Relaxed structures from a DFT study of Ga on Si's site near the interface of SiO2 on the polar faces of GaN

They can include metastable forms and reference structures, such as a clean host or a free molecule. Learned potentials proposed many of the starting structures, and made any amorphous part.

A periodic cell (Ga80H6N75O73Si32, net moment 1 μB), relaxed in r2SCAN:
266
Lattice="11.4786 0 0 -0.4415 11.4701 0 0.483 -0.349 25.1699" pbc="T T T"
H 4.143 2.688 0.004
N 8.461 7.215 0.491
N 9.404 4.179 0.7
N 0.14 6.477 0.726
N 5.419 8.009 0.718
N 2.353 8.779 0.679
N 4.592 11.109 0.683
N 1.928 0.44 0.803
N 1.034 3.449 0.847
N 6.271 4.883 0.761
N 3.236 5.703 0.773
N 10.751 9.563 0.8
N 10.341 1.171 0.882
N 7.22 1.92 0.901
N 7.724 10.347 0.858
N 4.14 2.698 1.023
Ga 10.277 7.736 1.247
Ga 8.04 5.435 1.268
Ga 7.21 8.541 1.346
Ga 4.086 9.336 1.328
Ga 1.08 10.067 1.331
Ga 6.769 0.115 1.413
Ga 3.723 0.865 1.426
Ga 9.007 2.419 1.424
Ga 11.147 4.728 1.36
Ga 5.014 6.19 1.408
Ga 1.892 7.034 1.363
Ga 0.599 1.667 1.469
Ga 5.908 3.182 1.537
Ga 2.782 3.964 1.478
Ga 9.476 10.873 1.474
N 10.266 7.77 3.244
N 11.162 4.713 3.322
N 8.077 5.492 3.261
N 5 6.248 3.343
N 1.906 7.018 3.327
N 7.204 8.527 3.296
N 4.122 9.311 3.304
N 1.032 10.071 3.304
N 6.767 0.118 3.37
N 3.687 0.877 3.384
N 0.601 1.666 3.403
N 8.971 2.428 3.382
N 2.78 3.963 3.405
N 9.433 10.835 3.405
N 5.887 3.185 3.454
Ga 0.122 6.508 3.932
Ga 8.525 7.255 3.946
Ga 1.914 0.368 3.994
Ga 10.307 1.159 4.017
Ga 7.213 1.897 4.022
Ga 4.103 2.672 4.029
Ga 1.007 3.458 4.006
Ga 9.391 4.23 3.963
Ga 6.336 4.99 3.996
Ga 3.231 5.753 3.99
Ga 5.436 8.037 3.966
Ga 2.356 8.809 3.958
Ga 10.756 9.536 3.954
Ga 7.654 10.31 3.98
Ga 4.565 11.075 4.006
N 1.901 0.375 5.944
N 1.004 3.451 5.94
N 9.382 4.236 5.918
N 6.319 4.995 5.943
N 3.243 5.752 5.93
N 0.131 6.511 5.902
N 8.517 7.268 5.911
N 5.441 8.038 5.93
N 2.358 8.822 5.921
N 10.756 9.548 5.911
N 7.649 10.314 5.937
N 10.298 1.154 5.969
N 7.189 1.908 5.959
N 4.091 2.686 5.977
N 4.559 11.084 5.962
Ga 8.954 2.444 6.546
Ga 11.155 4.721 6.547
Ga 1.914 7.029 6.523
Ga 6.772 0.122 6.585
Ga 3.659 0.886 6.576
Ga 0.601 1.665 6.583
Ga 5.873 3.209 6.571
Ga 2.756 3.984 6.574
Ga 8.068 5.5 6.603
Ga 4.998 6.26 6.598
Ga 10.279 7.784 6.553
Ga 7.203 8.539 6.587
Ga 4.122 9.3 6.595
Ga 1.022 10.072 6.594
Ga 9.427 10.813 6.554
N 6.775 0.13 8.541
N 3.648 0.893 8.525
N 0.612 1.662 8.54
N 8.932 2.447 8.475
N 5.853 3.222 8.518
N 2.721 4.003 8.513
N 11.147 4.707 8.492
N 1.936 7.038 8.452
N 10.27 7.79 8.505
N 9.443 10.805 8.505
N 8.041 5.499 8.569
N 4.997 6.264 8.558
N 7.207 8.549 8.552
N 4.135 9.305 8.568
N 1.022 10.083 8.572
Ga 10.275 1.166 9.032
Ga 0.166 6.513 9.016
Ga 7.174 1.941 9.139
Ga 4.055 2.722 9.07
Ga 9.38 4.212 9.146
Ga 4.553 11.124 9.135
Ga 1.912 0.389 9.243
Ga 0.981 3.453 9.205
Ga 3.22 5.765 9.194
Ga 8.521 7.274 9.21
Ga 5.469 8.019 9.223
Ga 2.342 8.787 9.161
Ga 10.751 9.536 9.22
Ga 7.685 10.333 9.179
Ga 6.272 4.978 9.255
N 10.236 1.181 10.909
N 0.229 6.519 10.882
N 3.986 2.759 10.951
N 7.13 1.954 11.086
N 9.359 4.203 11.088
N 3.229 5.764 11.117
N 2.379 8.796 11.113
N 7.746 10.362 11.126
N 4.538 11.15 11.116
N 0.901 3.429 11.23
N 8.514 7.263 11.185
N 5.49 8.048 11.243
N 1.93 0.404 11.302
N 6.215 4.957 11.271
N 10.79 9.484 11.257
Ga 4.135 9.341 11.497
Ga 11.107 4.844 11.623
Ga 6.804 0.158 11.699
Ga 3.751 1.046 11.741
Ga 0.435 1.572 11.723
Ga 8.923 2.412 11.68
Ga 5.722 3.119 11.723
Ga 10.352 7.594 11.685
Ga 9.54 10.905 11.694
Ga 2.723 3.997 11.803
Ga 8.017 5.448 11.782
Ga 1.897 6.995 11.804
Ga 7.278 8.611 11.89
Ga 1.092 10.03 11.923
Ga 4.91 6.271 11.979
O 10.621 6.06 13.07
O 10.955 0.331 13.207
O 4.891 2.053 13.193
H 2.746 3.938 13.327
H 1.682 6.921 13.311
O 8.919 1.982 13.443
O 6.203 11.282 13.434
O 8.168 5.325 13.576
O 7.427 8.919 13.684
O 1.403 9.747 13.675
O 4.758 6.425 13.803
Si 9.81 0.925 14.267
Si 9.593 5.593 14.254
Si 7.077 10.336 14.395
Si 4.959 2.446 14.789
O 8.489 11.112 14.756
O 6.031 3.681 14.857
O 10.133 4.251 14.946
Si 2.349 9.522 14.942
O 3.541 10.645 14.866
O 3.088 8.084 14.972
Si 3.884 6.687 15.138
O 3.501 2.897 15.321
O 2.794 5.474 15.325
O 9.61 6.83 15.3
O 10.547 1.682 15.491
O 5.462 1.208 15.682
O 0.965 3.483 15.661
O 6.08 10.215 15.683
Si 10.874 3.212 15.93
Si 2.476 4.002 15.917
Si 4.73 11.093 15.887
O 7.317 5.895 16.028
Si 6.743 4.361 16.151
O 1.518 9.693 16.308
Si 8.482 6.981 16.436
O 4.729 6.796 16.559
O 8.168 8.565 16.634
O 7.886 3.353 16.681
O 10.447 9.978 16.796
O 5.585 4.454 17.291
O 4.184 10.866 17.386
O 10.332 3.394 17.465
O 2.604 4.065 17.505
Si 0.419 9.638 17.464
Si 8.982 9.718 17.45
O 8.037 11.017 17.64
Si 5.201 5.93 17.868
O 9.047 6.515 17.878
Si 8.796 3.248 18.029
O 0.362 8.138 18.122
O 0.829 10.754 18.584
O 6.525 6.433 18.707
O 8.553 1.858 18.794
Si 4.816 -0.061 18.89
Si 7.954 0.369 18.949
Si 2.651 4.855 18.893
O 3.98 5.794 18.917
O 9.367 9.283 18.973
O 6.359 0.366 19.077
O 3.925 1.273 19.126
O 8.319 4.391 19.084
O 1.338 5.79 19.09
Si 8.068 5.995 19.064
Si 0.854 7.299 19.422
O 2.185 8.094 19.898
O 3.938 10.165 19.853
O 2.739 3.672 19.972
Si 1.149 -0.174 20.12
Si 3.11 2.128 20.252
Si 9.372 10.159 20.346
O 8.079 11.123 20.297
O 1.682 1.334 20.359
O 8.531 6.651 20.456
O 10.637 11.148 20.541
O 11.157 7.202 20.554
Si 2.821 9.351 20.687
O 1.608 10.342 21.067
Si 9.712 7.409 21.267
O 9.385 8.987 21.447
O 4.085 2.25 21.531
O 3.413 8.551 21.988
O 5.257 0.085 22.416
Si 4.844 1.589 22.787
O 9.618 6.808 22.797
O 1.119 7.614 23.395
O 6.122 2.299 23.502
O 4.949 4.529 23.532
O 11.067 4.612 23.526
O 5.462 8.963 23.461
O 1.147 0.837 23.613
O 9.861 2.219 23.618
O 8.399 4.435 23.647
O 2.327 4.97 23.621
O 6.911 6.554 23.651
O 2.588 10.296 23.748
O 7.677 -0.289 23.839
Ga 2.683 8.471 23.793
O 8.148 8.626 23.824
O 9.824 10.616 23.803
O 3.645 1.403 23.928
Ga 0.778 5.905 23.912
O 4.188 6.922 23.881
Si 8.485 7.048 23.927
Ga 5.463 10.726 23.864
Si 9.825 3.761 24.045
Ga 6.633 4.031 23.976
Ga 10.892 0.823 24.078
Si 5.698 7.56 24.135
Si 2.511 0.255 24.192
Si 3.76 5.339 24.16
Si 8.367 10.155 24.252
H 11.179 9.307 24.95
H 7.655 1.534 25.045
H 1.569 3.095 24.993

A periodic cell (Ga80H6N75O73Si32, charge +1), relaxed in r2SCAN:
266
Lattice="11.4786 0 0 -0.4415 11.4701 0 0.483 -0.349 25.1699" pbc="T T T"
H 4.142 2.682 0.008
N 8.475 7.214 0.495
N 9.411 4.177 0.705
N 5.429 8.006 0.73
N 2.362 8.781 0.686
N 4.596 11.113 0.699
N 1.939 0.438 0.804
N 1.043 3.446 0.847
N 6.278 4.888 0.763
N 3.241 5.705 0.777
N 0.147 6.472 0.752
N 10.757 9.563 0.805
N 10.35 1.169 0.877
N 7.226 1.921 0.902
N 7.726 10.347 0.863
N 4.146 2.696 1.027
Ga 8.049 5.437 1.269
Ga 10.282 7.739 1.252
Ga 7.219 8.541 1.347
Ga 4.093 9.336 1.326
Ga 1.087 10.062 1.328
Ga 6.775 0.116 1.414
Ga 3.729 0.863 1.438
Ga 9.015 2.415 1.42
Ga 11.152 4.718 1.363
Ga 5.02 6.193 1.412
Ga 1.901 7.039 1.36
Ga 0.605 1.663 1.465
Ga 5.915 3.184 1.533
Ga 2.79 3.964 1.478
Ga 9.48 10.872 1.466
N 11.17 4.713 3.328
N 8.084 5.491 3.265
N 1.911 7.02 3.333
N 10.273 7.77 3.253
N 7.211 8.527 3.301
N 4.127 9.31 3.31
N 1.038 10.071 3.308
N 6.773 0.119 3.374
N 3.692 0.879 3.394
N 0.608 1.666 3.403
N 8.978 2.427 3.381
N 2.787 3.964 3.408
N 5.006 6.247 3.35
N 9.439 10.836 3.404
N 5.894 3.186 3.454
Ga 0.128 6.509 3.934
Ga 8.53 7.255 3.949
Ga 1.919 0.367 3.997
Ga 10.312 1.157 4.015
Ga 7.22 1.897 4.02
Ga 4.112 2.673 4.029
Ga 1.016 3.456 4.005
Ga 9.396 4.228 3.963
Ga 6.343 4.989 3.997
Ga 3.238 5.753 3.99
Ga 5.444 8.037 3.967
Ga 2.362 8.811 3.96
Ga 10.761 9.537 3.954
Ga 7.661 10.31 3.979
Ga 4.573 11.075 4.008
N 1.904 0.376 5.948
N 1.009 3.453 5.944
N 9.389 4.237 5.921
N 6.323 4.996 5.947
N 3.246 5.755 5.935
N 0.137 6.513 5.908
N 8.522 7.269 5.916
N 5.445 8.039 5.934
N 2.361 8.822 5.928
N 10.761 9.55 5.915
N 7.653 10.316 5.938
N 10.303 1.156 5.969
N 7.194 1.911 5.959
N 4.095 2.689 5.98
N 4.563 11.086 5.965
Ga 8.958 2.444 6.546
Ga 11.16 4.722 6.548
Ga 1.918 7.032 6.526
Ga 6.777 0.123 6.586
Ga 3.663 0.887 6.577
Ga 0.603 1.665 6.586
Ga 5.879 3.211 6.571
Ga 2.762 3.984 6.574
Ga 8.072 5.501 6.605
Ga 5.004 6.263 6.598
Ga 10.283 7.787 6.554
Ga 7.208 8.542 6.59
Ga 4.127 9.304 6.597
Ga 1.025 10.075 6.599
Ga 9.43 10.815 6.556
N 6.778 0.132 8.54
N 3.649 0.896 8.527
N 0.615 1.665 8.543
N 8.935 2.45 8.476
N 5.856 3.224 8.518
N 2.722 4.007 8.52
N 11.151 4.71 8.497
N 1.938 7.042 8.461
N 10.274 7.793 8.51
N 9.447 10.807 8.506
N 8.044 5.501 8.571
N 4.998 6.266 8.563
N 7.21 8.55 8.554
N 4.137 9.308 8.57
N 1.025 10.087 8.578
Ga 10.277 1.167 9.035
Ga 0.167 6.516 9.018
Ga 7.178 1.941 9.141
Ga 4.062 2.72 9.068
Ga 9.382 4.213 9.15
Ga 4.557 11.127 9.138
Ga 0.982 3.451 9.21
Ga 3.225 5.767 9.19
Ga 8.523 7.277 9.214
Ga 5.472 8.024 9.229
Ga 2.347 8.795 9.165
Ga 10.753 9.54 9.227
Ga 7.688 10.335 9.182
Ga 1.915 0.394 9.252
Ga 6.276 4.979 9.258
N 10.235 1.186 10.911
N 3.984 2.765 10.949
N 0.229 6.526 10.888
N 7.129 1.958 11.085
N 9.362 4.207 11.089
N 3.229 5.77 11.125
N 2.384 8.805 11.119
N 7.747 10.365 11.126
N 4.538 11.156 11.114
N 0.9 3.433 11.242
N 8.516 7.266 11.185
N 5.49 8.052 11.244
N 1.931 0.41 11.307
N 6.215 4.96 11.271
N 10.789 9.489 11.259
Ga 4.142 9.351 11.511
Ga 11.104 4.85 11.637
Ga 6.805 0.162 11.703
Ga 0.429 1.568 11.742
Ga 8.921 2.415 11.684
Ga 5.724 3.122 11.728
Ga 10.348 7.603 11.698
Ga 9.537 10.909 11.701
Ga 3.753 1.05 11.752
Ga 2.724 3.997 11.791
Ga 8.018 5.452 11.784
Ga 1.899 7.01 11.786
Ga 7.279 8.614 11.893
Ga 1.087 10.039 11.931
Ga 4.921 6.279 11.989
O 10.624 6.071 13.074
O 10.957 0.343 13.206
O 4.891 2.049 13.184
H 2.755 3.951 13.322
H 1.677 6.927 13.303
O 8.907 1.975 13.44
O 6.189 11.261 13.429
O 8.171 5.32 13.572
O 7.425 8.907 13.685
O 1.381 9.733 13.677
O 4.759 6.429 13.805
Si 9.801 0.924 14.271
Si 9.592 5.593 14.26
Si 7.07 10.325 14.397
O 8.484 11.103 14.739
Si 4.954 2.441 14.786
O 6.021 3.679 14.851
O 10.141 4.246 14.931
Si 2.333 9.513 14.944
O 3.534 10.625 14.852
O 3.058 8.065 14.952
Si 3.869 6.677 15.136
O 3.487 2.889 15.295
O 2.777 5.457 15.278
O 9.603 6.827 15.303
O 10.532 1.679 15.495
O 5.452 1.196 15.667
O 0.958 3.467 15.659
O 6.07 10.206 15.68
Si 10.865 3.208 15.933
Si 2.466 3.993 15.904
Si 4.718 11.081 15.881
O 7.3 5.901 16.016
Si 6.734 4.364 16.147
O 1.507 9.688 16.309
Si 8.468 6.982 16.435
O 4.693 6.779 16.563
O 8.158 8.566 16.626
O 7.882 3.361 16.669
O 10.432 9.987 16.785
O 5.576 4.45 17.285
Si 8.971 9.72 17.446
O 4.166 10.859 17.374
O 10.32 3.397 17.462
O 2.614 4.083 17.484
Si 0.398 9.627 17.459
O 8.022 11.015 17.631
Si 5.184 5.919 17.876
O 9.029 6.51 17.875
Si 8.782 3.247 18.024
O 0.313 8.114 18.084
O 0.81 10.724 18.594
O 6.511 6.428 18.706
O 8.534 1.855 18.782
Si 4.796 -0.068 18.881
Si 7.936 0.366 18.94
Si 2.633 4.852 18.888
O 3.971 5.778 18.932
O 9.358 9.285 18.968
O 6.341 0.359 19.066
O 3.915 1.279 19.102
O 8.302 4.386 19.081
O 1.318 5.784 19.074
Si 8.054 5.99 19.062
Si 0.839 7.3 19.389
O 2.17 8.113 19.806
O 3.908 10.176 19.849
O 2.696 3.653 19.951
Si 1.142 -0.209 20.134
Si 3.09 2.115 20.23
Si 9.357 10.159 20.343
O 8.066 11.125 20.289
O 1.683 1.299 20.367
O 8.529 6.64 20.455
O 11.159 7.216 20.549
O 10.626 11.139 20.553
Si 2.817 9.313 20.686
O 1.589 10.3 21.083
Si 9.709 7.41 21.255
O 9.362 8.983 21.442
O 4.072 2.256 21.509
O 3.404 8.539 21.959
O 5.277 0.123 22.429
Si 4.827 1.629 22.776
O 9.627 6.807 22.791
O 6.114 2.336 23.481
O 4.946 4.529 23.535
O 11.082 4.618 23.546
O 1.077 7.666 23.526
O 5.508 8.967 23.483
O 1.16 0.755 23.596
O 9.892 2.22 23.617
O 8.416 4.431 23.648
O 2.326 5.007 23.62
O 6.925 6.541 23.666
Ga 2.714 8.475 23.688
O 8.153 8.622 23.834
O 2.739 10.319 23.795
O 9.808 10.618 23.803
O 7.655 -0.285 23.857
O 3.635 1.439 23.921
Ga 0.772 5.927 23.922
O 4.206 6.929 23.889
Si 8.501 7.049 23.926
Ga 5.433 10.72 23.88
Si 9.839 3.759 24.049
Ga 6.646 4.071 23.972
Ga 10.907 0.81 24.066
Si 5.718 7.563 24.143
Si 2.542 0.253 24.194
Si 3.762 5.354 24.163
Si 8.353 10.157 24.252
H 7.664 1.53 25.046
H 1.576 3.1 24.993
H 11.196 9.285 24.952

A periodic cell (Ga80H6N75O73Si32, charge +1, net moment 2 μB), relaxed in r2SCAN:
266
Lattice="11.4786 0 0 -0.4415 11.4701 0 0.483 -0.349 25.1699" pbc="T T T"
N 8.472 7.202 0.486
N 9.404 4.161 0.697
N 5.422 8.001 0.734
N 4.604 11.102 0.696
N 1.933 0.404 0.83
N 1.042 3.434 0.844
N 6.266 4.878 0.762
N 3.238 5.699 0.78
N 0.136 6.448 0.755
N 10.753 9.544 0.815
N 10.359 1.157 0.873
N 7.227 1.917 0.902
N 7.723 10.34 0.867
N 4.144 2.679 1.012
N 2.37 8.763 1.058
Ga 8.043 5.423 1.259
Ga 10.279 7.718 1.26
Ga 7.228 8.528 1.345
Ga 6.78 0.115 1.418
Ga 3.73 0.85 1.435
Ga 9.02 2.403 1.417
Ga 11.14 4.701 1.368
Ga 5.019 6.185 1.42
Ga 1.867 6.946 1.419
Ga 4.166 9.352 1.387
Ga 1.035 10.082 1.396
Ga 0.611 1.654 1.469
Ga 5.913 3.175 1.536
Ga 2.793 3.945 1.472
Ga 9.476 10.862 1.469
N 11.165 4.699 3.333
N 8.081 5.481 3.26
N 10.27 7.76 3.261
N 7.21 8.517 3.301
N 6.772 0.113 3.377
N 3.691 0.87 3.395
N 0.608 1.658 3.405
N 8.978 2.416 3.379
N 2.787 3.953 3.403
N 5.003 6.24 3.356
N 1.905 6.996 3.374
N 4.141 9.307 3.353
N 1.024 10.066 3.358
N 9.436 10.827 3.407
N 5.891 3.177 3.455
Ga 1.919 0.369 4.015
Ga 10.312 1.15 4.019
Ga 7.221 1.891 4.022
Ga 4.11 2.664 4.032
Ga 1.013 3.448 4.009
Ga 9.392 4.217 3.965
Ga 6.343 4.98 3.998
Ga 3.243 5.734 4.009
Ga 0.112 6.493 3.954
Ga 8.527 7.243 3.952
Ga 5.452 8.023 3.988
Ga 2.36 8.8 3.979
Ga 10.744 9.525 3.978
Ga 7.658 10.302 3.982
Ga 4.576 11.08 4.028
N 1.008 3.446 5.948
N 9.386 4.229 5.923
N 6.322 4.989 5.948
N 3.248 5.744 5.949
N 0.131 6.504 5.923
N 8.519 7.261 5.919
N 5.446 8.03 5.948
N 2.362 8.815 5.943
N 10.755 9.542 5.931
N 7.652 10.308 5.941
N 1.904 0.372 5.961
N 10.303 1.149 5.973
N 7.194 1.904 5.96
N 4.094 2.682 5.983
N 4.563 11.082 5.978
Ga 8.959 2.438 6.548
Ga 1.917 7.023 6.531
Ga 6.78 0.118 6.591
Ga 3.663 0.882 6.586
Ga 0.601 1.66 6.592
Ga 5.879 3.204 6.572
Ga 2.76 3.975 6.579
Ga 11.157 4.711 6.553
Ga 8.072 5.493 6.608
Ga 5.006 6.253 6.607
Ga 10.277 7.778 6.564
Ga 7.21 8.535 6.597
Ga 4.128 9.296 6.604
Ga 1.023 10.069 6.605
Ga 9.426 10.811 6.563
N 6.779 0.128 8.544
N 3.648 0.892 8.532
N 0.612 1.662 8.549
N 8.935 2.446 8.477
N 5.855 3.221 8.518
N 2.719 4.003 8.525
N 11.149 4.705 8.504
N 1.937 7.038 8.47
N 10.271 7.789 8.517
N 9.444 10.805 8.511
N 8.044 5.497 8.573
N 4.997 6.262 8.572
N 7.209 8.546 8.559
N 4.138 9.304 8.576
N 1.023 10.084 8.584
Ga 10.275 1.164 9.039
Ga 0.163 6.512 9.014
Ga 7.178 1.938 9.139
Ga 4.061 2.717 9.063
Ga 4.557 11.124 9.138
Ga 0.979 3.447 9.214
Ga 9.379 4.209 9.152
Ga 3.222 5.762 9.186
Ga 8.52 7.272 9.217
Ga 5.471 8.022 9.233
Ga 2.348 8.795 9.163
Ga 10.75 9.538 9.228
Ga 7.687 10.332 9.184
Ga 1.912 0.392 9.254
Ga 6.277 4.975 9.258
N 10.235 1.185 10.914
N 3.982 2.765 10.941
N 0.23 6.527 10.888
N 7.131 1.957 11.082
N 9.363 4.205 11.094
N 3.229 5.768 11.133
N 2.386 8.809 11.123
N 7.748 10.362 11.128
N 4.538 11.157 11.112
N 8.516 7.262 11.185
N 5.489 8.051 11.249
N 1.93 0.412 11.31
N 0.9 3.432 11.25
N 6.217 4.96 11.27
N 10.786 9.489 11.259
Ga 4.147 9.355 11.517
Ga 11.104 4.848 11.637
Ga 6.806 0.162 11.698
Ga 3.754 1.05 11.742
Ga 0.427 1.567 11.748
Ga 8.921 2.413 11.685
Ga 5.727 3.124 11.713
Ga 10.346 7.606 11.696
Ga 9.536 10.909 11.7
Ga 2.726 3.99 11.783
Ga 8.019 5.45 11.784
Ga 1.9 7.015 11.758
Ga 7.281 8.61 11.89
Ga 1.083 10.042 11.925
Ga 4.928 6.277 11.989
O 10.634 6.086 13.07
O 10.959 0.347 13.209
O 4.895 2.065 13.162
H 2.768 3.953 13.317
H 1.678 6.931 13.291
O 8.895 1.967 13.44
O 6.183 11.233 13.417
O 8.18 5.326 13.573
O 7.434 8.889 13.684
O 1.349 9.718 13.672
O 4.759 6.415 13.806
Si 9.796 0.921 14.269
Si 9.603 5.596 14.253
Si 7.073 10.307 14.388
O 8.483 11.093 14.726
Si 4.968 2.466 14.756
O 6.023 3.712 14.821
O 3.535 10.624 14.783
O 10.169 4.239 14.889
O 3.051 8.061 14.914
Si 2.331 9.514 14.918
Si 3.86 6.674 15.126
O 3.504 2.894 15.289
O 2.764 5.454 15.27
O 9.615 6.816 15.309
O 10.519 1.677 15.498
O 5.495 1.211 15.596
O 0.97 3.442 15.64
O 6.06 10.198 15.664
Si 4.721 11.105 15.804
Si 10.873 3.208 15.912
Si 2.469 3.985 15.897
O 7.28 5.938 15.996
Si 6.729 4.395 16.12
O 1.529 9.688 16.297
Si 8.462 6.999 16.419
O 7.889 3.4 16.635
O 4.666 6.789 16.561
O 8.165 8.586 16.591
O 10.438 10.01 16.728
O 5.568 4.462 17.258
O 4.125 10.963 17.284
O 10.327 3.437 17.435
Si 0.386 9.61 17.415
Si 8.982 9.743 17.402
O 2.604 4.071 17.48
O 8.037 11.04 17.579
Si 5.163 5.921 17.867
O 9.003 6.53 17.865
Si 8.788 3.277 17.991
O 0.241 8.079 17.988
O 0.791 10.682 18.578
O 8.564 1.876 18.736
O 6.486 6.432 18.698
Si 4.807 0.012 18.786
Si 7.954 0.393 18.885
Si 2.61 4.848 18.881
O 3.951 5.769 18.923
O 9.371 9.314 18.925
O 6.357 0.41 18.976
O 1.291 5.78 19.048
Si 8.031 5.999 19.048
O 3.938 1.349 19.086
O 8.29 4.397 19.057
Si 0.796 7.304 19.306
O 2.131 8.153 19.629
O 3.929 10.215 19.686
O 2.67 3.66 19.961
Si 1.152 -0.24 20.116
Si 3.071 2.119 20.227
O 8.078 11.153 20.238
O 1.677 1.276 20.322
Si 9.353 10.164 20.314
O 8.51 6.637 20.44
O 11.139 7.25 20.497
Si 2.862 9.316 20.482
O 10.648 11.101 20.57
O 1.663 10.282 21.03
Si 9.691 7.416 21.23
O 9.316 8.983 21.407
O 3.999 2.22 21.55
O 3.558 8.529 21.683
O 5.287 0.076 22.396
Si 4.795 1.555 22.776
O 9.604 6.809 22.766
Ga 2.667 8.406 23.216
O 6.015 2.339 23.511
O 11.056 4.637 23.538
O 4.969 4.664 23.52
O 1.085 7.646 23.5
O 5.556 8.964 23.454
O 1.178 0.566 23.57
O 9.954 2.208 23.602
O 8.393 4.371 23.637
O 2.324 5.006 23.617
O 6.911 6.554 23.676
O 8.167 8.629 23.835
O 9.814 10.602 23.806
O 7.671 -0.267 23.869
O 3.641 1.255 23.938
Ga 0.764 5.924 23.934
O 4.109 7.027 23.937
Si 8.49 7.059 23.914
Ga 5.462 10.704 23.859
Si 9.837 3.743 24.037
Ga 6.617 4.055 23.968
O 2.7 10.076 23.96
Ga 10.938 0.781 24.06
Si 5.695 7.576 24.147
Si 2.543 0.081 24.218
Si 3.743 5.399 24.169
Si 8.358 10.159 24.257
H 7.664 1.518 25.047
H 1.574 3.092 24.99
H 11.216 9.271 24.962
H 4.658 2.317 25.164
